With DD-r2SCANH, we obtain for cubic SrSiO₃ (strontium metasilicate) in Pm3̄m a calculated widest gap in the density of states around EF of 6.300 eV and a calculated HOMO-LUMO energy gap ΔEHL of 6.300 eV.
Calculations on Pd substituting for Ta (site 1 of 2) in SrTa4O11 in P6322 (1 in 8) with r2SCAN+D3(BJ) yield a total spin moment per cell of 1 Bohr magnetons and a maximum spin magnetic moment on a single atom of 0.260 Bohr magnetons.
With PBEsol+DMFT, we obtain for monoclinic Mn₂SCl₂ in C2/m a max. long-lived d moment (PM state) of 4.831 Bohr magnetons and a largest instantaneous d-shell magnetic moment of 4.848 Bohr magnetons.
With GGA-PBEsol, we obtain for a neutral Ru monovacancy (V_Ru) (next to 7 Al, 1 P and 6 Ru) in orthorhombic Ru₆Al₅P in Immm (24-atom cell, from the pure elements) an E_f of 1.8 eV.
Calculations on a neutral Pd monovacancy (V_Pd) in orthorhombic PdCuGaO₄ in Imma (28-atom cell, from the pure elements) with SevenNet-0+D3(BJ) (machine-learned potential) yield an E_f of 1.6 eV.
Calculations on the (11-20) surface of Ge3SeTe2 in P3m1 (4.1 Å film) with r²SCAN yield an average nearest-neighbour interatomic distance of 2.660 angstrom, a height difference between the highest and lowest nuclei in the film of 2.061 angstrom and a shortest interatomic contact of 2.532 angstrom.
With r²SCAN, we obtain for orthorhombic CoPdAu₂Ni₃ in Imm2 (remark: doubtful: it includes the strain energy of another functional's geometry) an E_mix (ref. CoPd₃Ni₃ and CoAu₃Ni₃, both Imm2) of -0.486 meV atom⁻¹.
Calculations on the (110) surface of Ni3Sn2Sb in Cmcm (17.7 Å film) with BEEF-vdW yield a vacuum work function of 4.7 eV.
Calculations on a Mg-for-Ti substitution (Mg_Ti) (next to 4 Al and 8 Co) in orthorhombic Ti₂NbCo₆Al₃ in Pmm2 (1 in 8) with GGA-PBEsol yield an electronic density of states near the Fermi level (within about 0.4 eV) of 0.695 states/eV per atom.
Calculations on a neutral Sb antisite on the In site (Sb_In) (next to 1 As and 3 Sb) in triclinic In₂Al₄AsSb₅ in P1 (24-atom cell, from the pure elements) with HSE (remark: doubtful: it includes the strain energy of another functional's geometry) yield an E_f of 1.6 eV.
With HSE, we obtain for a Nb-for-Sn substitution (Nb_Sn) in tetragonal CdZnSnSe₄ in I4̄ (1 in 5) a lattice parameter a of 5.875 angstrom, a unit-cell edge length c of 11.30 angstrom, a mean distance between the dopant and its 4 nearest neighbours of 2.460 angstrom and a change in average atomic volume of 0.254 %.
With r²SCAN, we obtain for monoclinic NaMn₃O₆ in C2/m a V/N of 12 A^3/atom.
Calculations on tetragonal CaMg₂Cu₄ in I4/mmm with GGA-PBEsol yield an E_form of -0.1 eV/atom.
Calculations on a C-for-Ge substitution (C_Ge) (next to 4 Ge) in tetragonal Ge₃Si₇ in I4̄m2 (1 in 9) with HSEsol yield a calculated widest gap in the density of states around EF of 1.019 eV and a calculated HOMO-LUMO energy gap ΔEHL of 1.019 eV. As measured, Si0.7Ge0.3 (alloy, amorphous) has an optical gap of 1.5 eV (film, hydrogenated (a-SiGe:H), Tauc plot).
With r²SCAN, we obtain for Ba3Nb2S7 in I4/mmm a lattice parameter a of 4.845 angstrom and a unit-cell edge length c of 25.51 angstrom.
With HSEsol, we obtain for a monoclinic RuInO₄(001) slab in P2/c (10.4 Å film) (remark: not the ground state; doubtful: it includes the strain energy of another functional's geometry) a γ_surf of 1.5 J m⁻².
Calculations on a neutral Ru monovacancy (V_Ru) in hexagonal Sr₂RuGa₃ in P6₃/mmc (36-atom cell) with r²SCAN yield a mean radial shift ⟨Δr⟩ of the defect's first neighbours (negative if inward) of 0.104 angstrom and a largest host-atom relaxation distance of 0.117 angstrom.
With HSE, we obtain for a (010)-oriented film of LuYO₄ (about 7 Å thick (on the ordered crystal's own axes), with Sc for the outermost Lu) a calculated Eg^dir of 4.141 eV.
With optB88-vdW, we obtain for Y2IrRh in Fm-3m an electronic density of states near the Fermi level (within about 0.4 eV) of 0.420 states/eV per atom.
With PET-OMAD-S (machine-learned potential), we obtain for tetragonal SrLa₄Se₅ in I4/mmm an E_form of -1.9 eV/atom.
Calculations on rhombohedral Y₂MnSe₃S in R3̄m with r²SCAN yield a magnetic moment of 0.7 μB per atom.
Calculations on a neutral Mg monovacancy (V_Mg) (8-fold site) in rhombohedral Mg₃Pd₄Sb in R3̄m (32-atom cell) with HSE03 yield an electronic density of states near the Fermi level (within about 0.4 eV) of 0.256 states/eV per atom.
Calculations on a 2D sheet of Ni₅SiSe₂ with HSE12 yield a vacuum work function of 5.0 eV.
With r²SCAN, we obtain for orthorhombic Pd₄Mn₅PtNi₄ in Amm2 (remark: not the ground state) an electronic density of states near the Fermi level (within about 0.4 eV) of 0.683 states/eV per atom, a degree of spin polarisation around EF of -56.86 %, a maximum spin magnetic moment on a single atom of 4.243 Bohr magnetons and an E_mix (ref. Pd₂Pt₃Ni₂ and Pd₂Mn₃Ni₂, both I4mm) of -133.4 meV atom⁻¹.
Calculations on In substituting for Al (next to 2 As and 2 P) in Ga2Al2PAs3 in Amm2 (1 in 8) with r²SCAN yield a lattice parameter a of 3.996 angstrom, a lattice constant b of 7.983 angstrom, a unit-cell edge length c of 11.29 angstrom, a mean distance between the dopant and its 4 nearest neighbours of 2.575 angstrom and a change in average atomic volume of 1.389 %.
Calculations on a trigonal Sr₆Rh₂Ag(101̄1) slab in P3̄1m (9.5 Å film) with HSE yield an electronic density of states near the Fermi level (within about 0.2 eV) of 0.505 states/eV per atom.
With vdW-DF-C09, we obtain for monoclinic ZrTaSnSe₆ in Cm (remark: doubtful: it includes the strain energy of another functional's geometry) an E_form of -0.8 eV/atom.
With HISS, we obtain for a tetragonal NbIr(101) slab in P4/mmm (4.6 Å film) (remark: doubtful: it includes the strain energy of another functional's geometry) a γ_surf of 2.5 J m⁻².
With r²SCAN, we obtain for orthorhombic Ni₃PtTiSi₃ in Cmm2 an electronic density of states near the Fermi level (within about 0.4 eV) of 0.473 states/eV per atom.
Calculations on a sheet of CdHgTe2 with vdW-DF2 yield an E_vac − E_VBM of 5.8 eV.
Calculations on Mg2VO4 in Fd-3m with MVS yield an electronic density of states near the Fermi level (within about 0.4 eV) of 0.372 states/eV per atom, a degree of spin polarisation around EF of 100 % and a maximum spin magnetic moment on a single atom of 0.959 Bohr magnetons.
With DFT-LDA, we obtain for K substituting for Rb in RbH3O2 in Cmc21 (1 in 6) (remark: doubtful: it includes the strain energy of another functional's geometry) an energy of substitution of 0.0 eV.